[GGA-PBEsol] Si(001)-2×1 surface without adsorbates, band of the Si-C stretch of CH3 bonded to Si (mixed with the wag of SiH2 bonded to C and Ge; one mode per cell) at the reacting site after the step SiH3CH3(g) → SiH2CH3* + H* (at neighbouring atoms of two dimers in one row (bare Ge and bare Ge)), 2.4 nm² per periodic cell (remark: not checked against measurements; the product may have lower forms): infrared band strength per cell for out-of-plane polarisation = 6.1 km/mol